Calculations on the reaction O-Sn(NMe2)(OH)2* + H2O → O-Sn(OH)3* + HNMe2 (co-reactant's ligand exchange; following O-H* + Sn(NMe2)4 → O-Sn(NMe2)3* + HNMe2 and then O-Sn(NMe2)3* + H2O → O-Sn(NMe2)2(OH)* + HNMe2 and then O-Sn(NMe2)2(OH)* + H2O → O-Sn(NMe2)(OH)2* + HNMe2; the grafted Sn is bonded to one O of the surface) on α-cristobalite SiO₂(101) with a single-silanol surface concentration of 4.9 × 10¹⁴ cm⁻² (cell area 1.63 nm²) with HSE06-D3(BJ)//r²SCAN+rVV10 with a ωB97M-V cluster correction (remark: r2SCAN+rVV10 missed its lab check on barriers) yield a reaction barrier with respect to the adsorbed initial state of 0.37 eV, an E(TS) − E(separated reactants) of -0.30 eV, an Ea,rev (from adsorbed products) of 1.02 eV and an overall activation energy (maximum energy increase from any state to any later state, including desorption) of 1.29 eV.